Computed values

Zn2Ga intermetallic [#164] | r2SCAN | net spin moment: 0.00 μ_B/atom